Relaxed structures from a DFT study of Au on Al's site in Al7BN8 (Cm)

They can include metastable forms and reference structures, such as a clean host or a free molecule. Learned potentials proposed many of the starting structures, and made any amorphous part.

A periodic cell (Al41AuB6N48), relaxed in r2SCAN with forces of up to 0.29 eV/Å left:
96
Lattice="9.7657 0 0.0055 4.8829 -9.1373 0.0027 -0.0177 0 -10.5579" pbc="T T T"
Al 4.986 -6.091 -10.551
Al 4.859 -3.015 -10.552
N 8.047 -9.092 -10.503
Al 9.934 -9.094 -10.512
Al 14.616 -9.125 -10.542
N 8.018 -3.015 -10.519
Al 9.904 -3.033 -10.53
Al 7.357 -4.568 -9.804
Al 2.528 -4.56 -9.66
N 10.444 -4.574 -9.689
N 5.2 -7.625 -9.619
N 10.483 -7.568 -9.62
Al 12.388 -7.554 -9.636
N 5.495 -4.523 -9.648
N 5.479 -1.533 -9.614
Al 7.347 -1.542 -9.638
N 10.348 -1.483 -9.613
Al 2.465 -1.427 -9.611
Au 7.694 -7.227 -9.417
N 8.078 -5.239 -8.25
Al 9.872 -4.722 -7.953
Al 4.994 -4.596 -7.859
Al 4.897 -1.496 -7.859
Al 9.883 -7.655 -7.838
Al 4.941 -7.627 -7.841
N 3.07 -4.7 -7.795
Al 9.826 -1.565 -7.84
N 2.999 -1.466 -7.764
N 12.798 -7.476 -7.73
N 7.876 -1.638 -7.735
N 7.98 -7.962 -7.492
N 5.546 -6.108 -6.969
N 10.638 -6.132 -6.989
B 12.234 -6.129 -6.964
Al 2.449 -3.107 -6.986
N 10.339 -3.148 -7.04
N 5.726 -2.996 -6.977
N 0.797 -0.048 -6.984
N 5.551 -0.039 -6.962
Al 12.256 -9.075 -6.932
Al 7.365 -6.271 -6.931
B 2.447 -0.103 -6.916
B 7.177 -2.616 -6.767
N 12.749 -6.087 -5.358
N 7.822 -2.97 -5.426
Al 4.868 -6.096 -5.261
Al 9.898 -6.092 -5.258
N 3.09 -3.047 -5.253
Al 9.748 -3.049 -5.298
N 2.965 -0.055 -5.32
Al 4.859 -0.008 -5.255
N 12.889 -9.125 -5.214
N 8.016 -6.071 -5.245
Al 4.951 -3.037 -5.221
Al 0.117 -0.005 -5.236
N 5.496 -7.591 -4.352
Al 7.374 -7.593 -4.361
N 10.373 -7.642 -4.361
N 5.477 -4.58 -4.367
Al 7.344 -4.572 -4.408
Al 2.478 -4.537 -4.353
N 10.364 -4.532 -4.375
Al 12.252 -7.63 -4.334
Al 2.466 -1.573 -4.318
N 10.352 -1.566 -4.348
N 5.482 -1.503 -4.328
Al 7.356 -1.44 -4.296
Al 4.954 -7.616 -2.57
Al 9.836 -7.591 -2.587
N 7.922 -7.475 -2.561
N 7.919 -4.615 -2.613
Al 9.833 -4.556 -2.595
Al 4.954 -4.536 -2.577
Al 9.841 -1.498 -2.56
N 12.808 -7.732 -2.505
N 3.044 -4.408 -2.526
N 3.025 -1.624 -2.485
Al 4.937 -1.516 -2.547
N 7.926 -1.376 -2.499
N 5.706 -6.072 -1.768
B 7.349 -6.062 -1.837
N 10.451 -6.076 -1.772
N 5.547 -9.123 -1.704
Al 7.383 -9.072 -1.663
N 10.585 -9.119 -1.733
B 12.219 -9.122 -1.691
Al 12.278 -6.064 -1.715
B 2.457 -3.006 -1.7
N 5.551 -3.029 -1.704
Al 7.392 -3.019 -1.706
N 10.589 -3.028 -1.733
N 7.957 -5.904 -0.445
N 2.991 -2.981 -0.114
N 7.849 -0.019 -0.128
Al 9.846 -6.077 -0.036
N 12.902 -6.028 -0.009

A periodic cell (Al41AuB6N48, atomic moments summing to 1.5 μB), relaxed in r2SCAN with forces of up to 0.27 eV/Å left:
96
Lattice="9.7657 0 0.0055 4.8829 -9.1373 0.0027 -0.0177 0 -10.5579" pbc="T T T"
N 12.873 -6.08 -10.544
N 8.019 -3.02 -10.545
Al 9.892 -3.044 -10.534
Al 5.064 -0.008 -10.543
Al 7.367 -4.512 -9.669
N 5.278 -7.63 -9.634
N 10.368 -7.584 -9.626
Al 12.271 -7.577 -9.638
Al 2.481 -4.6 -9.643
N 10.366 -4.597 -9.636
N 5.488 -4.543 -9.644
N 5.5 -1.556 -9.629
Al 7.374 -1.554 -9.64
Al 2.479 -1.491 -9.607
N 10.372 -1.493 -9.627
Au 7.507 -7.391 -9.489
Al 4.951 -4.598 -7.864
Al 9.83 -4.573 -7.858
Al 4.953 -1.534 -7.852
Al 9.864 -7.663 -7.816
Al 4.933 -7.627 -7.818
N 12.78 -7.505 -7.779
N 3.031 -4.716 -7.8
N 7.916 -4.464 -7.812
N 7.922 -1.664 -7.801
Al 9.837 -1.545 -7.846
N 3.04 -1.431 -7.776
N 7.966 -7.867 -7.503
N 5.539 -6.106 -6.993
Al 7.377 -6.108 -6.96
N 10.582 -6.102 -7.011
B 12.215 -6.106 -6.991
Al 2.496 -3.072 -6.977
N 5.705 -3.064 -7.018
B 7.333 -3.05 -7
N 10.421 -3.063 -6.995
N 0.818 -0.024 -6.992
N 5.558 -0.042 -6.974
Al 7.388 -0.027 -6.969
B 2.463 -0.047 -6.903
N 12.744 -6.105 -5.395
N 7.861 -3.046 -5.422
Al 4.876 -6.102 -5.277
Al 9.892 -6.099 -5.255
N 3.133 -3.061 -5.253
Al 5.006 -3.054 -5.262
Al 9.76 -3.057 -5.28
N 2.977 -0.054 -5.325
Al 4.877 -0.024 -5.262
N 8.018 -6.09 -5.241
Al 0.127 -0.017 -5.244
N 8.021 -0.012 -5.246
N 10.38 -7.65 -4.366
Al 12.259 -7.657 -4.367
N 5.497 -7.598 -4.362
Al 7.379 -7.594 -4.37
Al 2.497 -4.55 -4.371
N 5.49 -4.599 -4.37
Al 7.368 -4.587 -4.398
N 10.388 -4.55 -4.366
Al 7.38 -1.502 -4.365
Al 2.487 -1.591 -4.338
N 10.373 -1.568 -4.345
N 5.503 -1.518 -4.35
Al 4.957 -7.618 -2.587
Al 9.84 -7.601 -2.592
N 7.923 -4.644 -2.592
Al 9.84 -4.57 -2.595
Al 4.953 -4.544 -2.593
Al 4.957 -1.537 -2.576
Al 9.84 -1.513 -2.572
N 12.809 -7.742 -2.524
N 7.926 -7.477 -2.545
N 3.042 -4.438 -2.527
N 3.039 -1.657 -2.505
N 7.927 -1.387 -2.523
N 10.601 -9.133 -1.751
N 5.7 -6.075 -1.768
B 7.348 -6.027 -1.805
N 5.544 -9.13 -1.717
Al 7.378 -9.109 -1.725
B 12.224 -9.135 -1.736
N 10.442 -6.088 -1.746
Al 12.275 -6.089 -1.717
B 2.458 -3.039 -1.713
N 5.548 -3.044 -1.712
Al 7.389 -3.034 -1.713
N 10.594 -3.044 -1.732
N 7.91 -5.896 -0.359
N 2.983 -3.044 -0.111
N 7.853 -0.002 -0.124
Al 5.004 -6.065 -0.014
Al 9.789 -6.078 -0.034
Al 4.883 -3.042 0.002
N 3.213 -0.109 -0.046
Al 9.751 -0.025 -0.011

A periodic cell (Al41AuB6N48, charge +2), relaxed in r2SCAN with forces of up to 0.25 eV/Å left:
96
Lattice="9.7657 0 0.0055 4.8829 -9.1373 0.0027 -0.0177 0 -10.5579" pbc="T T T"
Al 4.887 -9.135 -10.483
Al 9.972 -9.123 -10.547
N 12.917 -6.095 -10.527
N 8.023 -2.998 -10.514
Al 9.914 -3.017 -10.526
N 3.157 -0.002 -10.538
N 12.823 -9.09 -10.269
Al 7.356 -4.552 -9.807
Al 2.556 -4.563 -9.654
N 10.466 -4.571 -9.698
N 5.556 -7.567 -9.594
N 10.271 -7.532 -9.609
N 5.499 -4.51 -9.642
Al 2.478 -1.481 -9.591
N 5.491 -1.525 -9.619
Al 7.377 -1.542 -9.554
N 10.388 -1.497 -9.589
Al 12.263 -7.525 -9.544
Au 7.702 -7.336 -9.477
N 8.098 -5.333 -8.313
Al 9.89 -4.73 -7.959
Al 4.907 -1.503 -7.857
Al 9.864 -7.652 -7.758
Al 4.97 -7.624 -7.793
N 3.073 -4.696 -7.793
Al 4.992 -4.583 -7.846
Al 9.818 -1.588 -7.829
N 3.008 -1.469 -7.755
N 12.819 -7.437 -7.731
N 7.875 -1.683 -7.691
N 7.953 -7.977 -7.502
Al 12.275 -9.088 -6.96
N 5.552 -6.095 -6.963
N 10.648 -6.132 -6.987
B 12.256 -6.098 -6.95
N 10.335 -3.165 -7.033
Al 2.445 -3.112 -6.975
N 5.725 -3.004 -6.971
N 0.79 -0.062 -6.988
N 5.562 -0.039 -6.971
Al 7.362 -6.264 -6.931
B 2.443 -0.133 -6.917
B 7.176 -2.637 -6.741
N 12.752 -6.069 -5.368
N 7.819 -2.991 -5.405
Al 4.87 -6.086 -5.251
N 8.014 -6.07 -5.253
Al 9.893 -6.075 -5.256
Al 9.745 -3.056 -5.289
N 2.961 -0.055 -5.334
Al 4.858 -0.013 -5.259
N 12.883 -9.121 -5.237
N 3.082 -3.045 -5.244
Al 4.94 -3.043 -5.223
Al 0.107 -0.008 -5.238
N 5.489 -7.595 -4.357
Al 7.366 -7.594 -4.377
N 10.363 -7.636 -4.376
Al 12.236 -7.612 -4.403
N 5.475 -4.577 -4.361
Al 7.34 -4.576 -4.396
N 10.366 -4.531 -4.366
Al 2.476 -4.533 -4.344
Al 2.453 -1.573 -4.327
N 10.339 -1.56 -4.342
N 5.479 -1.505 -4.342
Al 7.349 -1.452 -4.35
N 12.772 -7.762 -2.55
Al 4.942 -7.623 -2.585
Al 9.81 -7.564 -2.616
N 7.904 -7.472 -2.565
N 7.915 -4.609 -2.596
Al 4.947 -4.529 -2.583
Al 9.835 -4.54 -2.6
Al 4.919 -1.533 -2.577
Al 9.836 -1.48 -2.556
N 3.037 -4.421 -2.507
N 3.016 -1.622 -2.484
N 7.895 -1.318 -2.525
B 12.13 -9.102 -2.065
B 7.336 -6.062 -1.863
N 10.607 -9.107 -1.784
N 5.685 -6.075 -1.781
N 10.451 -6.074 -1.773
N 5.515 -9.107 -1.67
Al 7.35 -9.081 -1.702
Al 12.28 -6.082 -1.703
B 2.451 -3.015 -1.699
N 5.547 -3.02 -1.711
Al 7.381 -2.994 -1.698
N 10.578 -3.016 -1.731
N 7.92 -5.918 -0.452
Al 9.821 -6.003 -0.077
N 3.006 -2.994 -0.123
Al 5.042 -6.047 -0.015
Al 4.891 -3.006 0

A periodic cell (Al41AuB6N48, charge -2), relaxed in r2SCAN with forces of up to 0.27 eV/Å left:
96
Lattice="9.7657 0 0.0055 4.8829 -9.1373 0.0027 -0.0177 0 -10.5579" pbc="T T T"
Al 4.979 -6.1 -10.545
Al 4.851 -3.051 -10.548
Al 9.874 -3.059 -10.525
N 8.003 -3.038 -10.531
Al 5.029 -0.003 -10.533
Al 2.461 -4.602 -9.651
Al 7.372 -4.573 -9.653
Al 7.362 -1.562 -9.651
N 5.067 -7.664 -9.63
N 10.495 -7.618 -9.637
Al 12.42 -7.594 -9.649
N 10.347 -4.608 -9.626
N 5.479 -4.549 -9.642
N 5.497 -1.571 -9.625
N 10.378 -1.509 -9.635
Al 2.499 -1.446 -9.65
Au 7.545 -7.208 -9.401
Al 9.847 -7.658 -7.872
Al 4.944 -4.596 -7.868
Al 9.813 -4.561 -7.853
Al 4.945 -1.527 -7.858
Al 9.84 -1.529 -7.859
Al 4.93 -7.615 -7.838
N 3.022 -4.707 -7.805
N 7.905 -4.385 -7.772
N 7.925 -1.628 -7.809
N 3.035 -1.435 -7.787
N 12.767 -7.478 -7.719
N 7.99 -7.866 -7.446
N 5.528 -6.096 -6.985
Al 7.378 -6.112 -7.024
N 10.562 -6.097 -7.013
B 12.198 -6.127 -6.992
Al 2.491 -3.066 -6.991
N 5.692 -3.055 -7.015
B 7.34 -3.052 -7.007
N 10.417 -3.049 -6.991
N 0.815 -0.015 -6.991
N 5.55 -0.036 -6.978
Al 7.377 -0.005 -6.967
B 2.465 -0.031 -6.914
N 12.732 -6.099 -5.377
N 7.853 -3.032 -5.413
Al 4.865 -6.099 -5.279
N 7.994 -6.076 -5.26
Al 9.864 -6.101 -5.265
N 3.118 -3.061 -5.258
Al 4.992 -3.05 -5.265
Al 9.748 -3.054 -5.28
N 2.97 -0.061 -5.312
Al 4.864 -0.019 -5.274
Al 0.118 -0.014 -5.248
N 8.009 -0.013 -5.235
Al 12.251 -7.653 -4.358
N 5.488 -7.596 -4.364
Al 7.372 -7.588 -4.379
N 10.37 -7.648 -4.369
Al 2.484 -4.55 -4.371
N 5.476 -4.594 -4.367
Al 7.355 -4.582 -4.41
N 10.374 -4.551 -4.367
Al 7.366 -1.504 -4.36
Al 2.477 -1.591 -4.334
N 10.363 -1.568 -4.347
N 5.487 -1.516 -4.349
Al 4.956 -7.629 -2.579
Al 9.828 -7.613 -2.587
N 7.918 -7.489 -2.559
Al 4.94 -4.557 -2.584
N 7.909 -4.635 -2.614
Al 9.819 -4.587 -2.589
Al 4.935 -1.541 -2.567
Al 9.835 -1.522 -2.57
N 12.809 -7.744 -2.528
N 3.028 -4.444 -2.537
N 3.021 -1.676 -2.519
N 7.921 -1.413 -2.532
N 5.692 -6.085 -1.763
B 7.343 -6.036 -1.799
N 5.709 -0.009 -1.76
Al 7.394 -9.118 -1.676
N 10.428 -6.101 -1.744
Al 12.259 -6.094 -1.716
N 5.534 -3.052 -1.711
Al 7.379 -3.05 -1.699
N 10.577 -3.059 -1.73
B 2.451 -3.044 -1.708
N 0.664 -0.007 -1.728
B 7.328 -0.029 -1.717
N 7.937 -5.846 -0.405
N 7.85 -0.058 -0.178
N 2.971 -3.055 -0.116
Al 9.775 -6.134 0.003
N 12.876 -6.042 -0.013
N 3.224 -0.085 -0.04
Al 9.749 -0.031 -0.011

A periodic cell (Al41AuB6N48, charge -1, atomic moments summing to 0.7 μB), relaxed in r2SCAN with forces of up to 0.26 eV/Å left:
96
Lattice="9.7657 0 0.0055 4.8829 -9.1373 0.0027 -0.0177 0 -10.5579" pbc="T T T"
N 12.868 -6.072 -10.544
Al 4.859 -3.029 -10.549
N 8.016 -3.019 -10.529
Al 9.889 -3.041 -10.527
Al 5.014 -0.009 -10.539
Al 7.364 -4.536 -9.655
N 5.251 -7.611 -9.619
N 10.388 -7.589 -9.625
Al 12.286 -7.575 -9.635
Al 2.474 -4.598 -9.645
N 10.358 -4.596 -9.629
N 5.479 -4.529 -9.637
N 5.512 -1.552 -9.62
Al 2.503 -1.458 -9.643
Al 7.379 -1.545 -9.638
N 10.381 -1.492 -9.625
Au 7.496 -7.278 -9.434
Al 4.95 -4.587 -7.859
Al 9.826 -4.561 -7.851
Al 4.95 -1.525 -7.853
Al 9.85 -7.661 -7.825
Al 4.936 -7.609 -7.817
N 12.777 -7.49 -7.761
N 3.03 -4.71 -7.8
N 7.915 -4.409 -7.787
N 7.929 -1.644 -7.798
Al 9.845 -1.532 -7.848
N 3.038 -1.431 -7.782
N 7.966 -7.86 -7.475
N 5.531 -6.091 -6.979
Al 7.375 -6.102 -6.996
N 10.575 -6.097 -7.008
B 12.211 -6.111 -6.992
Al 2.497 -3.064 -6.984
N 5.7 -3.051 -7.01
B 7.341 -3.05 -6.999
N 10.422 -3.051 -6.989
N 0.817 -0.014 -6.988
N 5.557 -0.035 -6.968
Al 7.387 -0.015 -6.965
B 2.468 -0.037 -6.907
N 12.742 -6.101 -5.387
N 7.862 -3.031 -5.405
Al 4.875 -6.093 -5.269
N 8.008 -6.077 -5.253
Al 9.879 -6.095 -5.255
N 3.129 -3.06 -5.257
Al 9.758 -3.05 -5.275
Al 5.004 -3.044 -5.257
N 2.976 -0.053 -5.32
Al 4.873 -0.018 -5.258
Al 0.127 -0.01 -5.241
N 8.019 -0.004 -5.238
N 5.498 -7.591 -4.36
Al 7.382 -7.586 -4.372
N 10.379 -7.644 -4.362
Al 12.258 -7.65 -4.356
N 5.487 -4.588 -4.362
Al 7.366 -4.58 -4.401
Al 2.496 -4.548 -4.369
N 10.386 -4.546 -4.365
Al 7.38 -1.493 -4.352
Al 2.486 -1.589 -4.337
N 10.371 -1.563 -4.343
N 5.502 -1.51 -4.341
Al 4.967 -7.616 -2.579
Al 9.835 -7.604 -2.583
N 7.925 -7.479 -2.552
N 7.92 -4.634 -2.597
Al 9.835 -4.57 -2.591
Al 4.951 -4.54 -2.584
Al 4.947 -1.527 -2.563
Al 9.846 -1.508 -2.564
N 12.817 -7.735 -2.521
N 3.04 -4.442 -2.53
N 3.032 -1.671 -2.523
N 7.933 -1.389 -2.513
N 5.7 -6.071 -1.762
B 7.349 -6.022 -1.801
N 5.555 -9.127 -1.716
Al 7.402 -9.119 -1.687
N 10.612 -9.13 -1.743
B 12.229 -9.135 -1.715
N 10.44 -6.087 -1.743
Al 12.273 -6.087 -1.711
B 2.46 -3.037 -1.709
N 5.546 -3.038 -1.707
Al 7.389 -3.034 -1.697
N 10.589 -3.046 -1.729
N 7.912 -5.863 -0.375
N 2.979 -3.06 -0.113
N 3.223 -0.107 -0.05
N 7.872 0 -0.129
Al 5.004 -6.059 0.001
Al 9.779 -6.088 -0.025
Al 0.015 -0.008 -0.005

A periodic cell (Al41AuB6N48, charge +1, atomic moments summing to 0.8 μB), relaxed in r2SCAN with forces of up to 0.28 eV/Å left:
96
Lattice="9.7657 0 0.0055 4.8829 -9.1373 0.0027 -0.0177 0 -10.5579" pbc="T T T"
Al 4.866 -3.005 -10.552
N 8.008 -9.1 -10.504
Al 9.908 -9.1 -10.517
N 12.907 -6.065 -10.54
N 8.023 -3.006 -10.514
Al 9.91 -3.026 -10.531
Al 7.36 -4.554 -9.803
Al 2.543 -4.562 -9.655
N 10.457 -4.57 -9.691
N 5.339 -7.598 -9.618
N 10.386 -7.552 -9.613
Al 12.278 -7.546 -9.629
N 5.5 -4.513 -9.64
N 5.476 -1.518 -9.612
Al 7.349 -1.534 -9.627
N 10.342 -1.476 -9.606
Al 2.455 -1.449 -9.599
Au 7.676 -7.266 -9.438
N 8.089 -5.292 -8.283
Al 9.883 -4.731 -7.956
Al 4.899 -1.494 -7.852
Al 9.871 -7.653 -7.802
Al 4.955 -7.63 -7.81
N 12.813 -7.486 -7.773
N 3.072 -4.705 -7.792
Al 4.995 -4.586 -7.849
Al 9.819 -1.574 -7.831
N 2.998 -1.468 -7.761
N 7.875 -1.638 -7.732
N 7.963 -7.97 -7.499
N 5.551 -6.104 -6.97
N 10.65 -6.137 -6.988
B 12.247 -6.112 -6.966
N 10.336 -3.157 -7.041
Al 2.448 -3.111 -6.979
N 5.729 -2.994 -6.975
N 0.797 -0.054 -6.983
N 5.554 -0.034 -6.959
Al 12.263 -9.078 -6.933
Al 7.369 -6.269 -6.925
B 2.447 -0.118 -6.912
B 7.179 -2.612 -6.76
N 12.755 -6.089 -5.37
N 7.824 -2.966 -5.421
Al 4.873 -6.089 -5.257
Al 9.906 -6.087 -5.252
N 3.094 -3.045 -5.25
Al 9.75 -3.05 -5.295
N 2.968 -0.053 -5.324
N 12.894 -9.119 -5.217
N 8.024 -6.066 -5.247
Al 4.954 -3.031 -5.217
Al 0.12 -0.004 -5.231
Al 4.864 -0.007 -5.246
N 5.503 -7.586 -4.357
Al 7.382 -7.59 -4.361
N 10.378 -7.638 -4.358
N 5.482 -4.575 -4.367
Al 7.35 -4.567 -4.404
Al 2.485 -4.535 -4.353
N 10.372 -4.53 -4.373
Al 12.255 -7.627 -4.337
Al 2.468 -1.573 -4.316
N 10.354 -1.564 -4.347
N 5.488 -1.498 -4.324
Al 7.362 -1.432 -4.291
Al 4.954 -7.608 -2.581
Al 9.843 -7.583 -2.586
N 7.927 -7.47 -2.557
N 7.926 -4.613 -2.606
Al 4.959 -4.525 -2.582
Al 9.843 -4.547 -2.598
Al 9.844 -1.493 -2.561
N 12.81 -7.727 -2.503
N 3.049 -4.409 -2.518
N 3.032 -1.62 -2.479
Al 4.947 -1.51 -2.546
N 7.93 -1.358 -2.485
B 7.353 -6.058 -1.851
N 5.708 -6.066 -1.776
N 10.46 -6.068 -1.764
N 5.542 -9.112 -1.705
Al 7.375 -9.074 -1.685
N 10.588 -9.109 -1.719
B 12.224 -9.106 -1.694
Al 12.289 -6.064 -1.709
B 2.46 -3.006 -1.702
N 5.556 -3.023 -1.7
Al 7.396 -3.01 -1.704
N 10.594 -3.021 -1.731
N 7.938 -5.909 -0.442
N 12.742 -9.117 -0.091
Al 9.833 -6.041 -0.052
N 2.997 -2.984 -0.111
Al 4.881 -9.134 0.003
Al 5.025 -6.051 -0.016

A periodic cell (Al41AuB6N48), relaxed in r2SCAN with forces of up to 0.25 eV/Å left:
96
Lattice="9.7657 0 0.0055 4.8829 -9.1373 0.0027 -0.0177 0 -10.5579" pbc="T T T"
Al 4.992 -6.096 -10.534
N 12.886 -6.084 -10.547
Al 4.87 -3.053 -10.547
N 8.013 -3.054 -10.531
Al 9.891 -3.059 -10.536
N 3.133 -0.023 -10.538
Al 4.996 -0.019 -10.548
N 5.536 -7.695 -9.787
N 10.32 -7.594 -9.664
Al 12.183 -7.559 -9.712
Al 7.376 -1.559 -9.654
Al 7.395 -7.673 -9.626
Al 2.477 -4.601 -9.646
N 5.474 -4.556 -9.623
N 10.361 -4.605 -9.632
Al 7.354 -4.541 -9.637
N 5.505 -1.554 -9.641
Al 2.502 -1.504 -9.642
N 10.384 -1.516 -9.642
Al 9.849 -7.602 -7.86
N 12.498 -7.287 -7.862
Al 9.805 -4.534 -7.857
Al 4.986 -1.519 -7.863
Al 9.856 -1.534 -7.872
Au 4.682 -7.83 -7.779
N 7.943 -7.75 -7.784
N 3.009 -4.663 -7.799
Al 4.928 -4.585 -7.845
N 7.899 -4.438 -7.791
N 7.929 -1.634 -7.808
N 3.099 -1.418 -7.804
N 10.428 -9.126 -6.993
Al 7.382 -6.117 -6.96
N 10.513 -6.039 -6.99
B 12.126 -6.006 -7.004
B 7.331 -3.07 -6.985
Al 2.506 -3.026 -6.978
N 5.716 -3.044 -7.008
N 10.428 -3.038 -6.994
N 1.025 -0.126 -6.955
B 2.561 -0.033 -6.978
Al 7.366 -0.004 -6.987
N 5.56 -6.003 -6.888
N 12.725 -6.07 -5.388
N 7.871 -3.047 -5.4
N 3.04 -0.004 -5.362
Al 9.795 -9.131 -5.258
N 12.932 -9.121 -5.276
N 3.145 -3.041 -5.253
Al 5.022 -3.043 -5.25
Al 9.769 -3.046 -5.279
Al 5.057 -9.129 -5.241
Al 4.862 -6.075 -5.231
N 8.021 -6.092 -5.231
Al 9.884 -6.079 -5.232
Al 12.269 -7.63 -4.368
Al 7.375 -4.601 -4.356
Al 2.494 -4.524 -4.362
Al 2.518 -1.555 -4.359
N 10.397 -1.554 -4.357
N 5.525 -1.495 -4.355
Al 7.4 -1.49 -4.374
N 5.509 -7.584 -4.342
Al 7.394 -7.582 -4.35
N 10.395 -7.63 -4.347
N 5.497 -4.575 -4.325
N 10.38 -4.531 -4.344
Al 4.965 -7.632 -2.568
Al 9.846 -7.605 -2.571
Al 4.96 -4.551 -2.56
Al 9.839 -4.578 -2.573
Al 4.969 -1.538 -2.579
Al 9.849 -1.527 -2.586
N 12.811 -7.741 -2.522
N 7.93 -7.494 -2.505
N 7.925 -4.696 -2.512
N 3.044 -4.438 -2.521
N 3.052 -1.657 -2.518
N 7.933 -1.401 -2.528
N 5.711 -6.092 -1.733
B 7.34 -6.097 -1.708
N 10.431 -6.089 -1.715
Al 12.271 -6.084 -1.714
B 2.467 -3.052 -1.718
N 10.598 -3.05 -1.733
N 5.552 -3.042 -1.701
Al 7.391 -3.049 -1.7
N 0.669 -0.021 -1.742
Al 2.507 -0.01 -1.7
N 5.716 -0.002 -1.743
B 7.34 -0.001 -1.729
N 7.855 -6.095 -0.112
N 2.991 -3.055 -0.12
N 7.86 0 -0.128
Al 9.746 -6.088 -0.008
Al 9.759 -0.045 -0.029

A periodic cell (Al41AuB6N48, atomic moments summing to 1.5 μB), relaxed in r2SCAN with forces of up to 0.26 eV/Å left:
96
Lattice="9.7657 0 0.0055 4.8829 -9.1373 0.0027 -0.0177 0 -10.5579" pbc="T T T"
Al 4.997 -6.07 -10.547
N 12.889 -6.083 -10.538
N 8.014 -3.042 -10.532
Al 9.891 -3.046 -10.532
N 3.139 -0.02 -10.541
Al 5.002 -0.012 -10.547
N 5.585 -7.641 -9.787
N 10.315 -7.586 -9.662
Al 12.182 -7.553 -9.688
Al 7.435 -7.656 -9.633
Al 2.477 -4.594 -9.646
N 10.364 -4.594 -9.631
N 5.479 -4.536 -9.638
Al 7.361 -4.531 -9.643
Al 7.379 -1.551 -9.646
Al 2.501 -1.497 -9.639
N 5.507 -1.548 -9.642
N 10.383 -1.502 -9.631
Al 4.916 -4.565 -7.873
Al 9.805 -4.539 -7.857
Al 4.984 -1.522 -7.862
Al 9.846 -1.549 -7.855
Au 4.7 -7.84 -7.783
N 7.949 -7.764 -7.785
Al 9.863 -7.615 -7.849
N 12.458 -7.345 -7.821
N 3.006 -4.673 -7.801
N 7.901 -4.438 -7.798
N 7.923 -1.636 -7.8
N 3.096 -1.428 -7.807
Al 12.246 -9.127 -6.974
Al 7.409 -6.123 -6.981
N 10.506 -6.04 -6.987
B 12.118 -6.031 -7.007
N 5.713 -3.054 -7.012
B 7.329 -3.07 -6.988
N 10.424 -3.054 -6.988
Al 2.5 -3.035 -6.978
B 2.551 -0.05 -6.976
N 5.536 -0.008 -6.985
N 5.569 -5.998 -6.944
N 1.016 -0.17 -6.931
N 12.726 -6.079 -5.391
N 7.868 -3.053 -5.399
N 3.036 -0.011 -5.359
N 12.918 -9.131 -5.258
Al 4.854 -6.093 -5.252
N 3.14 -3.046 -5.252
Al 5.015 -3.044 -5.255
Al 9.767 -3.05 -5.272
Al 4.908 -0.003 -5.259
N 8.009 -6.095 -5.24
Al 9.877 -6.083 -5.232
Al 0.157 -0.011 -5.243
N 5.504 -7.592 -4.355
Al 7.39 -7.59 -4.358
Al 12.264 -7.637 -4.365
N 5.495 -4.59 -4.352
Al 7.374 -4.603 -4.362
Al 2.492 -4.532 -4.362
Al 2.509 -1.559 -4.357
N 5.521 -1.504 -4.351
Al 7.396 -1.494 -4.368
N 10.389 -7.634 -4.347
N 10.378 -4.538 -4.342
N 10.39 -1.562 -4.34
Al 4.964 -7.627 -2.577
Al 9.846 -7.601 -2.572
Al 4.96 -4.55 -2.577
Al 9.841 -4.574 -2.572
Al 4.968 -1.534 -2.58
Al 9.848 -1.519 -2.571
N 12.812 -7.738 -2.519
N 7.929 -7.489 -2.51
N 7.925 -4.69 -2.518
N 3.046 -4.437 -2.52
N 3.051 -1.653 -2.517
N 7.934 -1.395 -2.518
N 10.603 -9.135 -1.738
B 12.229 -9.133 -1.721
N 5.712 -6.086 -1.743
B 7.343 -6.089 -1.715
N 10.434 -6.085 -1.715
Al 12.273 -6.084 -1.71
B 2.466 -3.047 -1.718
N 5.552 -3.042 -1.712
Al 7.391 -3.043 -1.7
N 10.598 -3.047 -1.727
N 0.67 -0.005 -1.727
Al 2.51 -0.005 -1.701
N 12.752 -9.123 -0.109
N 7.87 -6.078 -0.123
N 2.99 -3.048 -0.121
Al 9.755 -6.075 -0.008
Al 4.887 -3.039 0
Al 9.77 -0.022 -0.01
